| formula | symmetry | system | theory | remark | result |
|---|---|---|---|---|---|
| perovskite KTaO3 | - | (110) film at +2% biaxial strain, space group Cmm2 | GGA-PBEsol | not checked against measurements | lowest optical phonon frequency at q = 0 (20-atom cell, no non-analytic correction) 58 cm⁻¹; highest optic-mode wavenumber at the Brillouin-zone centre (cell of 20 atoms, LO–TO splitting omitted) 892 cm⁻¹ |
| an O vacancy near the interface of ZrO2/SiO2 on Si(001) | - | 1.8 Å into the amorphous ZrO2 from interface 3, the second interface of SiO2 with ZrO2, at a site bonded to 3 Zr | HSE | one site in one model; the glass itself may hold the carrier; a lower structure may be missing; this method missed its lab check | (+2/+1) charge transition level above the Si VBM 1.05 eV; (+2/+1) charge transition level below the CBM of Si 0.08 eV; ε(+2/+1) − E_VBM, a-ZrO2 4.31 eV; thermodynamic transition level (+2/+1), energy below the conduction band minimum of amorphous ZrO2 0.75 eV; ε(+2/+1) − E_VBM, a-SiO2 4.89 eV; thermodynamic transition level (+2/+1), energy below the conduction band minimum of amorphous SiO2 2.58 eV |
| β-Si3N4(0001) with 6.0 NH2 and 6.0 NH per nm² | - | reaction N-H* + MnCp2 → N-Mn(C5H5)* + CpH (first ligand exchange), 1.50 nm² cell | ωB97M-V//r2SCAN+rVV10 | r2SCAN+rVV10 missed its lab check on barriers | activation barrier relative to the adsorbed state 1.45 eV; transition-state energy relative to the separated reactants 0.58 eV; E_a,rev (from adsorbed products) 0.50 eV; energetic span of the reaction path, desorption included (largest rise from any state to a later one) 1.45 eV |
| a bilayer of MoSiGeN4 (N-Si-N-Mo-N-Ge-N from the bottom) on WSi2N4 sliding from AbBcBbA BcCaCcB to AbBcBbA CaAbAaC stacking | - | sites lettered from the bottom, anions in capitals, strained to a common lattice | optB86b-vdW | not checked against measurements; this method probably binds layers somewhat too strongly | interlayer binding energy (in AbBcBbA BcCaCcB stacking) 27.13 meV/Å²; sliding barrier (out of AbBcBbA BcCaCcB stacking) 12.59 meV per unit cell; sliding barrier per area (out of AbBcBbA BcCaCcB stacking) 1.694 meV/Å²; sliding barrier (out of AbBcBbA CaAbAaC stacking) 12.49 meV per unit cell |
| Ge(111) with each topmost Ge atom capped by a single H | - | band of the symmetric C-H stretch of CH3 bonded to N (6 modes per cell) at the reacting site after the step Ge-H* + Hf(NMe2)4 → Ge-Hf(NMe2)3* + HNMe2, cell area 1.2 nm² | r2SCAN+rVV10 | the product may have lower forms | harmonic wave number of the lowest-energy mode in the band 2932 cm⁻¹; ν̃_harm of the band's highest-wavenumber component 2953 cm⁻¹ |
| aqueous Al(OH)2(H2O)-AsH2 + H3PO4 reaction (Al–As cleavage, AlAs cluster model) | - | 3 additional explicit water molecules, 1 M etchant, pathway in which the metal first binds the incoming group | ωB97M-V/C-PCM//B3LYP-D4 | this method missed its lab check; includes the metal's uptake of water; the metal may hold too few waters | ΔG of the reactant complex vs. separated reactants (25 °C) -17.5 kJ/mol; relative Gibbs energy of TS1 (Al-O formation, 25 °C, separated reactants taken as zero) 16.6 kJ/mol; Gibbs free energy at 25 °C of intermediate Int1 (after the metal binds a new ligand other than water, before bond cleavage) referenced to the infinitely separated reactants 15.4 kJ/mol; Gibbs free energy of TS2 (2 H transfers) relative to the separated reactants at 25 °C 5.8 kJ/mol; Gibbs energy of the 2nd intermediate with respect to the infinitely separated reactants at 25 °C (bond retained, new group other than water coordinated to the metal) -50.2 kJ/mol; G_rel of the 3rd TS (H transfer, T = 25 °C, zero at separated reactants) 6.2 kJ/mol |
| amorphous In-Zn-O with In:Zn = 1:3 | - | O atom (bonded to 3 In and 1 Zn; 3.48 Å from the defect) at interstitial H (charge +1; as a hydroxyl; nearest metals Zn at 2.4 Å, Zn at 2.5 Å, In at 2.6 Å, In at 2.9 Å and Zn at 2.9 Å) | HSE06 on r2SCAN geometries | such values missed their lab check; a learned potential made the glass; includes a lasting rearrangement of the glass | ¹⁷O QCC (C_Q) 2.60 MHz |
| amorphous GeSe2 | - | reaction Ge-Se + HF → Ge-F + H-Se of one molecule with one Ge-Se bond, at one 2.41 Å bond picked as typical, with the attacked Ge bonded to 4 Se, and the leaving Se to 2 Ge at an angle of 103° to the bond | rev-vdW-DF2 on r2SCAN+rVV10 geometries | barely checked against measurements; a learned potential made the glass; probably about 0.2 eV too low, to judge by coupled cluster on molecules; a higher saddle may lie on the way | barrier height from the molecule's lowest-energy configuration adjacent to the bond 1.20 eV |
| gas-phase reaction SnCl4 + PH3 → Sn(PH2)Cl3 + HCl | - | - | transition-state theory with Eckart tunneling on CCSD(T)//ωB97X-D3(BJ) | the same calculation in ωB97M-V missed its lab check on rates; its basis overbinds saddles with such heavy atoms, so the barrier is probably too low | log₁₀ of the rate coefficient in cm³ molecule⁻¹ s⁻¹ at 100 °C in the high-pressure limit -29.9; log₁₀ of the rate coefficient in cm³ molecule⁻¹ s⁻¹ at 200 °C in the high-pressure limit -26.3; log₁₀ of the rate coefficient in cm³ molecule⁻¹ s⁻¹ at 300 °C in the high-pressure limit -23.8; log₁₀ of the rate coefficient in cm³ molecule⁻¹ s⁻¹ at 400 °C in the high-pressure limit -22.1 |
| one Ag adatom at the A step of Re(0001), the step with a square microfacet | - | - | transition-state theory on r2SCAN+rVV10 | this method missed its lab check on barriers | hopping rate per path for step descent at 25 °C 1.7e+07 s⁻¹; hopping rate per path for step descent at 100 °C 1.6e+08 s⁻¹; hopping rate per path for step descent at 250 °C 2.1e+09 s⁻¹; hopping rate per path for step descent at 400 °C 8.7e+09 s⁻¹ |
| ferroelectric lithium niobate | - | Nb-site vanadium, atoms exchanged with reservoirs of the pure elements | HSE | a hybrid suits this metal reservoir poorly; not checked against measurements | defect formation energy at the valence band maximum (q = -1) 4.93 eV; defect formation energy at the valence band maximum (q = -2) 8.42 eV; defect formation energy at the valence band maximum (q = -3) 13.05 eV |
| amorphous In-Zn oxide (In:Zn = 1:1) | - | In atom (bonded to 4 O; 3.82 Å from the defect) at an O vacancy holding one H (charge +1; as H on metal; the missing O was bonded to 3 In and 1 Zn; nearest metals Zn at 1.8 Å, In at 2.2 Å, In at 2.3 Å, In at 2.8 Å and In at 2.9 Å) | LAK on r2SCAN geometries | such values missed their lab check, which had only other elements; a learned potential made the glass | indium-115 quadrupolar coupling C_Q 270 MHz |
| amorphous In-Zn-O with In:Zn = 5:1 | - | O atom (bonded to 4 In; to 3 In without the defect; 3.62 Å from the defect) at interstitial H (charge -1; as H on metal; nearest metals In at 1.7 Å, In at 2.5 Å, In at 3.1 Å, In at 3.3 Å and In at 3.4 Å) | LAK on r2SCAN geometries | such values missed their lab check; a learned potential made the glass; usually not the lowest form at this charge; includes a lasting rearrangement of the glass; the sign means little, as η is near 1 | ¹⁷O QCC (C_Q) 3.53 MHz |
| elementary step Ir(CH2CHCH2)3* + O* ⟶ Ir(CH2CHCH2)2(CH2CCH2)* + OH* on O-precovered Ir(111) at 7.4 O per nm² | - | surface cell area 1.61 nm² | optB88-vdW//rev-vdW-DF2 | the same calculation in rev-vdW-DF2 missed its lab check on clean surfaces' barriers; the barrier may be too low, as DFT didn't follow the whole path; it binds differently on the clean surface; the clean surface's cell may differ in width | transition-state destabilization relative to the clean surface, both energies referenced to the gas (positive = less stable) 0.21 eV |
| rocksalt-structured ZnO with substitutional La (12.5% of cation sites) and charge-compensating cation vacancies (6.25% of cation sites) | - | fully relaxed Zn39La6O48 supercell, one special quasi-random structure | HSE06 on r2SCAN+rVV10 geometries | not checked against measurements | VBM relative to wurtzite, aligned at the anions -0.06 eV; conduction-band offset relative to the wurtzite phase, aligned at the anions 0.22 eV |
| Cl-transfer step from adsorbed RuCl2(CO)3 to the Ru(0001) surface, RuCl2(CO)3* → RuCl(CO)3* + Cl* | - | - | harmonic transition-state theory on optB88-vdW//rev-vdW-DF2 | the same calculation in rev-vdW-DF2 missed its lab check on barriers; a ligand is bound by another atom than usual; it probably has a faster way to split; further bonds break past the saddle | 300 °C reverse rate constant per site at unit coverages, log10(k/s⁻¹) 6.5 |
| product complex of the gas-phase ligand exchange Ir(acac)(cod) + TiCl4 → Ir(cod)Cl + Ti(acac)Cl3 | - | singlet; acac: acetylacetonate, cod: 1,5-cyclooctadiene | PBE0-D3(BJ)//ωB97X-D3(BJ) | not checked against measurements | relative enthalpy at 298 K (vs. separated reactants) -114.0 kJ/mol |
| ZnInGaO4 (indium gallium zinc oxide) | R3m | Zn-site vanadium, ordered approximant, net defect charge +3 e, 1×10²⁶ defects/m³, e-ph scattering omitted | HSE06 (partly with r2SCAN force constants) + T-matrix and Boltzmann transport | the same calculation in r2SCAN missed its lab check on dopants that give free carriers; the defect's scattering is probably a little low; the real, disordered material conducts heat much less well | average phonon-defect scattering rate at 0.5 THz due to force-constant changes only 0.070 ns⁻¹; average phonon-defect scattering rate at 1 THz due to force-constant changes only 1.6 ns⁻¹ |
| vanadium-doped SiGe (F-43m) with a dopant concentration of 7.3×10²⁰ atoms/cm³ (3.12% of the germanium replaced) | - | long-range-ordered alloy, regularly spaced neutral dopants, constrained to the pristine r2SCAN cell, no SO coupling | TASK on r2SCAN geometries | not checked against measurements | free holes per dopant 1 |
| amorphous Ga-Zn-O with Ga:Zn = 1:1 | - | metal with a share of the trapped electrons at an O vacancy holding one H (charge -1; with two electrons trapped on metals) | r2SCAN ΔSCF | not checked against measurements; a learned potential made the glass; without the cell's charged background, about 0.2 eV higher per unit of positive charge; some sites include a lasting rearrangement of the glass | avg. ΔBE(Ga 2p) (29 Ga sites, vs. mean Ga BE of the defect-free film) -0.52 eV; lower end of the range of Ga 2p binding-energy shifts ΔE_b at 29 Ga sites (zero at the Ga mean of the film without defects) -1.13 eV; highest Ga 2p core-level shift among 29 Ga sites, relative to the mean Ga 2p binding energy of the defect-free film 0.01 eV; mean Ga 2p binding-energy shift of the 6 sites coordinated by 2 O and 1 H, referenced to the mean for Ga in the defect-free film -0.34 eV; mean Ga 2p core-level binding-energy shift over the 21 sites bonded to 3 O (relative to the Ga mean in the defect-free film) -0.58 eV |
| AlAs (aluminum arsenide) | F-43m | stretched equally in all directions within (110), thickness unconstrained | r²SCAN | - | separation of the aluminum–arsenic neighbours most extended by the load when biaxially strained by 0% 2.457 Å; separation of the aluminum–arsenic neighbours most extended by the load when biaxially strained by 0.8% 2.471 Å; separation of the aluminum–arsenic neighbours most extended by the load when biaxially strained by 2% 2.494 Å; separation of the aluminum–arsenic neighbours most extended by the load when biaxially strained by 4% 2.534 Å; separation of the aluminum–arsenic neighbours most extended by the load when biaxially strained by 6% 2.578 Å; separation of the aluminum–arsenic neighbours most extended by the load when biaxially strained by 8% 2.625 Å |
| m-hafnium oxide | - | defect pair of a vacant Hf site and H in an interstitial position, total spin moment of 0 μB in the -1 charge state and 1 μB in the -2 charge state, with a metastable structure in the -2 charge state | HISS | a lower electronic state was found; one charge is never the lowest (negative U); one vibration describes it poorly; the host also self-traps holes; from an extrapolated curve; such barriers missed their lab check, and real ones can be far lower | Marcus barrier height for hole trapping at the defect with charge -2 0.18 eV |
| HfO2/SiO2/Si0.75Ge0.25(001) (channel strained to Si) | - | Si dangling bond (backed by one Ge, one O and one Si) with added S (charge +1; at the Si0.75Ge0.25/SiO2 interface at the channel's upper face; nearest its centre are S at 1.0 Å, Si at 1.0 Å and O at 2.3 Å) in a stack | PBEsol on HSE06 geometries | atoms' shifts narrowly missed their lab check; one small model of the interface; the alloy is an ordered stand-in; the defect has rebonded away from its first site | defect-induced O 1s BE shift in the initial-state approximation (one atom, 3.9 Å from the defect center) 0.12 eV; defect-induced Si 2p BE shift in the initial-state approximation (one atom, 4.0 Å from the defect center) 0.07 eV; defect-induced Si 2p BE shift in the initial-state approximation (one atom, 4.1 Å from the defect center) 0.13 eV; defect-induced O 1s BE shift in the initial-state approximation (one atom, 4.1 Å from the defect center) 0.54 eV; defect-induced Si 2p BE shift in the initial-state approximation (one atom, 4.3 Å from the defect center) 0.06 eV |
| oxidation of SiH(GeH3)(OH)-GeH3 (cluster model of SiGe) at the Si-Ge bond by CH₃CO₃H in the presence of HF in water | - | 3 more explicit waters, c(etchant) = 1 mol/L, etchant preassembled, oxidation in multiple steps | PBE0-D3(BJ)/SMD//B3LYP-D4 | this method missed its lab check | ΔG of the reactant complex vs. separated reactants (25 °C) 14.0 kJ/mol; G_rel of the Si–O bond-forming, H-transfer transition state TS1 (25 °C, zero at separated reactants) 69.6 kJ/mol; Gibbs free energy of the intermediate (adduct) relative to the separated reactants at 25 °C 63.0 kJ/mol; ΔG of the second saddle point relative to separated reactants, Ge-O bond formation, Si-Ge and O-O bond rupture, 2 H transfers, 25 °C 68.1 kJ/mol; relative free energy of the product complex (PC) at 25 °C, with the sum of the isolated reactants set to zero -425.5 kJ/mol |
| clean m-ZrO2(-111) | - | O atom (bonded to H and O, and to Zr of the surface; donating an H bond to O) of intact adsorbed H2O2, at a coverage of 0.75/nm² | r2SCAN ΔSCF on r2SCAN+rVV10 geometries | its lab check passed, but had no case like this; at best metastable, as a reacted form is lower | initial-state contribution to the O 1s core-level shift relative to the substrate peak 2.13 eV |
| monolayer MgBr2 on monolayer SnSe2 in antiparallel AbC BaC stacking | - | site letters run upward, cations lowercase and anions uppercase, layers constrained to equal in-plane lattice constants | rev-vdW-DF2 | not checked against measurements | VBM energy with the top-side vacuum level set to zero -6.021 eV; CBM energy referenced to the top-surface vacuum level -5.340 eV |
| Ga on Hf's site near the interface of amorphous HfO2 on amorphous InGa3Zn2O8 | - | 6.1 Å into the amorphous HfO2 from interface 1, at a site bonded to 7 O | HSE | one site in one model | spin-only total magnetic moment of the supercell, charge state 0 1 μB; shortest bond length of the Ga atom, to O, charge state 0 1.893 Å; partial charge of the gallium atom from intrinsic atomic orbitals, charge state 0 1.08 e; max. Hirshfeld spin per atom (O, q = 0) 0.86 μB |
| H2O2/HF(aq) oxidation of Si(OH)3-H (Si-H bond) | - | 3 more explicit waters, c(etchant) = 1 mol/L, etchant preassembled, oxidation in multiple steps | PBE0-D3(BJ)/SMD//B3LYP-D4 | this method missed its lab check | ΔG of the reactant complex vs. separated reactants (25 °C) 12.8 kJ/mol; G_rel of the Si–O bond-forming, H-transfer transition state TS1 (25 °C, zero at separated reactants) 63.6 kJ/mol; Gibbs free energy of the intermediate (adduct) relative to the separated reactants at 25 °C 59.6 kJ/mol; ΔG(TS2) vs. separated reactants (O–H formation, Si–H and O–O scission, H transfer, 25 °C) 96.2 kJ/mol; relative free energy of the product complex (PC) at 25 °C, with the sum of the isolated reactants set to zero -461.6 kJ/mol |
| the reaction AlH(CH3)2* → Al(CH3)2* + H* on Al/Ir-terminated IrAl(110) precovered with 15.6 Ir per nm² | - | 1.02 nm² cell | harmonic transition-state theory on r2SCAN+rVV10//rev-vdW-DF2 | the same calculation in rev-vdW-DF2 missed its lab check on clean surfaces' barriers | log10 γ at 300 °C, γ = reaction probability per gas-surface collision 0.0 |
| bare bixbyite Y2O3(111) | - | recoil ejection of O from the surface, individual trajectory of oxygen recoiling perpendicularly outward from 1.36 Å below the slab's highest atom, initial kinetic energy 11.09 eV, 4 O–Y bonds to the surface, 0 K, 1.94 nm² cell | r2SCAN molecular dynamics | - | potential energy change ΔV at 42.55 fs along the trajectory 7.95 eV; potential energy change ΔV at 52.71 fs along the trajectory 8.52 eV; potential energy change ΔV at 63.98 fs along the trajectory 8.92 eV; potential energy change ΔV at 74.17 fs along the trajectory 9.08 eV |
| gas-phase dissociation AsMe2(OtBu) → AsMe(OtBu) + CH3 | - | - | B2GP-PLYP-D3(BJ)//ωB97X-D3(BJ) | not checked against measurements | D_0 2.61 eV |
| α-AlF3(01-12) with an added AlF3 monomer | - | ligand transfer F* + SiI(CH3)3 → I* + SiF(CH3)3, which hands I to the added Al atom (originally bonded to 5 F), 1.92 nm² surface cell | RPBE//r2SCAN+rVV10 | not checked against measurements | adsorption energy of the reactant in the initial state, negative when bound 0.03 eV; reaction energy before product desorption, relative to the separated reactants 0.29 eV; overall reaction energy for the lowest-energy surface structure found, separated reactants to separated products 0.01 eV |